Simulation summary

Sr₂Ca(BO₃)₂ (space group R3̄m), Be(B) by DFT-HSE06 (remark: further charges may be stable; The perfect crystal gains by a distortion that a defect or a carrier set off in another calculation, so it is probably unstable at 0 K, and these numbers are for the undistorted form) => donor level (+/0) above E_v 0.47 eV, donor ionization energy (+/0) 4.75 eV, acceptor ionization energy (0/−) 0.69 eV, acceptor level (0/−) below E_c 4.53 eV
bridgmanite (magnesium metasilicate) (space group Pnma), V(O), Wyckoff position 8d at (0.2, 0.55, 0.7) by r2SCAN with HSE06 band edges => double acceptor level (−/2−) above E_v 7.16 eV, double acceptor level (−/2−) below E_c 0.78 eV
BaZnAsF (space group P4/nmm), Al(Zn) by DFT-HSE06 => donor level (+/0) above E_v 0.99 eV, donor ionization energy (+/0) 0.01 eV
La₃ONS₂ (space group C2/m), Hᵢ by r2SCAN with HSE06 band edges => transition level (+/−) above E_v 2.28 eV, transition level (+/−) below E_c 0.65 eV
Ca2ZnO3 (space group Cmc21), N on O's site, site 4a at 0 0.37 0.05 by DFT-HSE06 => triple donor level (3+/2+) above E_v 0.38 eV, triple donor level (3+/2+) below E_c 3.69 eV, transition level (2+/0) above E_v 1.51 eV, transition level (2+/0) below E_c 2.56 eV, acceptor ionization energy (0/−) 2.16 eV, acceptor level (0/−) below E_c 1.91 eV
Au₃NbTe₄ (space group P4̄3m), Ba(Au) by r2SCAN+rVV10 with HSE06 band edges => donor level (+/0) above E_v 0.96 eV, donor ionization energy (+/0) 0.62 eV
Cu2Ga2SeS3 (space group C2), N on S's site, site 2b at 0 0.24 0.5 by DD-RSH-CAM (remark: further charges may be stable) => acceptor ionization energy (0/−) 1.15 eV, acceptor level (0/−) below E_c 1.37 eV
alpha-gallium nitride, (Ca(Ga) + V(Ga)) complex by DFT-HSE06 (remark: Ca_Ga–v_Ga(+2) can rearrange into a lower defect; the host may rearrange around Ca_Ga–v_Ga(+2); Ca_Ga–v_Ga(+1) can rearrange into a lower defect; the host may rearrange around Ca_Ga–v_Ga(+1); Ca_Ga–v_Ga can rearrange into a lower defect) => double donor level (2+/+) above E_v 0.38 eV, double donor level (2+/+) below E_c 2.81 eV
cubic strontium titanate (space group Pm3̄m), Pm(Sr) by DFT-HSE06 (remark: further charges may be stable; The perfect crystal gains by a distortion that a defect or a carrier set off in another calculation, so it is probably unstable at 0 K, and these numbers are for the undistorted form; 4f levels left out) => donor level (+/0) above E_v 3.34 eV, donor ionization energy (+/0) 0.00 eV
InGaZnO4 (space group P2/m), N on O's site next to a vacancy of Zn, an ordered alloy by DFT-r2SCAN (remark: N_O–v_Zn(-3) can rearrange into a lower defect; N_O–v_Zn can rearrange into a lower defect; at or just beyond a band edge in HSE06) => triple acceptor level (2−/3−) above E_v 2.37 eV
HfZrO4 (space group Pc), Mg on Hf's site next to Si on Hf's site, an ordered alloy by PBE0 (remark: the host may rearrange around Mg_Hf–Si_Hf(0)) => transition level (0/2−) above E_v 2.01 eV
Bi2WO4(TeO3)2 (space group C2/c), Co on Te's site by r2SCAN+rVV10 with HSE06 band edges (remark: further charges may be stable) => donor level (+/0) above E_v 0.53 eV, donor ionization energy (+/0) 3.38 eV, acceptor ionization energy (0/−) 1.05 eV, acceptor level (0/−) below E_c 2.85 eV, double acceptor level (−/2−) above E_v 2.12 eV, double acceptor level (−/2−) below E_c 1.78 eV
Cd₂ZnSe₃ (space group Imm2), Sm(Cd) by DFT-HSE06 (remark: 4f levels left out) => donor level (+/0) above E_v 1.69 eV, donor ionization energy (+/0) 0.02 eV
orthorhombic antimony trisulfide, Hᵢ by r2SCAN+rVV10 with HSE06 band edges => transition level (+/−) above E_v 1.27 eV, transition level (+/−) below E_c 0.56 eV
alpha-potassium bifluoride, Ca(K) by r2SCAN with HSE06 band edges (remark: further charges may be stable) => donor level (+/0) above E_v 8.62 eV, donor ionization energy (+/0) 0.78 eV
Tm₆UO₁₂ (space group R3̄), V(Tm) by r2SCAN with HSE06 band edges (remark: 4f levels left out) => triple acceptor level (2−/3−) above E_v 2.00 eV, triple acceptor level (2−/3−) below E_c 1.72 eV
alpha-NaFeO2-type SrHfN₂, Nb(Hf) by DD-RSH-CAM => donor level (+/0) above E_v 1.27 eV, donor ionization energy (+/0) 0.00 eV
ZnPtF6 (space group R-3), Li on Zn's site by r2SCAN with HSE06 band edges (remark: further charges may be stable) => acceptor ionization energy (0/−) 1.48 eV, acceptor level (0/−) below E_c 2.88 eV
BaHfSi₃O₉ (space group P6̄c2), Hf(Si) by r2SCAN with HSE06 band edges => donor level (+/0) above E_v 0.95 eV, donor ionization energy (+/0) 5.53 eV, transition level (0/2−) above E_v 5.92 eV, transition level (0/2−) below E_c 0.55 eV
Ba₄PtTi₂O₁₀ (space group Cmce), K(Ba), Wyckoff site 8f, x = 0, y = 0.23, z = 0.1 by r2SCAN with HSE06 band edges (remark: further charges may be stable) => acceptor ionization energy (0/−) 0.76 eV, acceptor level (0/−) below E_c 2.95 eV
Mg₂NF (space group I4₁/amd), Fᵢ by r2SCAN with HSE06 band edges => acceptor ionization energy (0/−) 1.17 eV, acceptor level (0/−) below E_c 2.43 eV
Ba₂ZnSb₂ (space group Ibam), Hᵢ by DFT-HSE06 => transition level (+/−) above E_v 0.38 eV, transition level (+/−) below E_c 0.42 eV
BaNdGaO4 (space group P212121), N on O's site, site 4a at 0.16 0.75 0.47 by DFT-HSE06 (remark: 4f levels left out) => triple donor level (3+/2+) above E_v 0.72 eV, triple donor level (3+/2+) below E_c 4.75 eV, acceptor ionization energy (0/−) 2.15 eV, acceptor level (0/−) below E_c 3.33 eV
Hf3ZrO8 (space group P-1), interstitial Zr by r2SCAN with HSE06 band edges (remark: further charges may be stable) => transition level (4+/3+) above E_v 2.99 eV, transition level (4+/3+) below E_c 2.53 eV, triple donor level (3+/2+) above E_v 3.59 eV, triple donor level (3+/2+) below E_c 1.92 eV, double donor level (2+/+) above E_v 4.02 eV, double donor level (2+/+) below E_c 1.49 eV